Task: estimate the r2SCAN+rVV10 result for GaTaW$_8$Se$_3$S$_{15}$ (P$\bar{3}$m1).
Answer: crystallographic density D$_x$ 7.43 g/cm3, E$_{hull}$ (compound itself excluded from the hull) 39 meV/atom and atomisation energy per atom 5.59 eV atom⁻¹

Task: estimate the r2SCAN+rVV10 result for LiScU$_2$O$_4$Cl$_8$ (P$\bar{1}$).
Answer: shear modulus 17 GPa and Young's modulus 42 GPa

Q: What does r2SCAN+U+rVV10 give for Ca$_2$Ni$_3$O$_8$ (P4$_3$32)?
A: The shear modulus is 65 GPa and the Young's modulus is 166 GPa.

Task: estimate the r2SCAN+rVV10 result for the (210) face of LiCoGa$_2$ (Fm$\bar{3}$m).
Answer: surface energy σ 1.49 J m⁻²